DFT results

Within r²SCAN, a Zn atom (bonded to 5 O; to 4 O without the defect; 2.32 Å from the defect) at interstitial H (charge +1; as a hydroxyl; nearest metals Zn at 2.3 Å, Zn at 2.3 Å, Zn at 2.5 Å, In at 2.6 Å and Ga at 2.9 Å) in amorphous InGaZnO4 (remark: such values missed their lab check; a learned potential made the glass) is found to have an electric quadrupole interaction constant C_Q(⁶⁷Zn) of -17.7 MHz and an asymmetry parameter of the nuclear quadrupole interaction of 0.48.